DFT results

Task: estimate the DFT-PBEsol result for a (111) slab of cubic MgAuIn (F-43m).
Answer: γ_surf 0.78 J m⁻²

Task: estimate the DFT-r2SCAN result for HfSn2O6 (P42/mnm).
Answer: crystallographic density D_x 7.69 g cm⁻³, energy relative to the most stable decomposition products 34 meV atom⁻¹ and energy of cohesion 5.80 eV/atom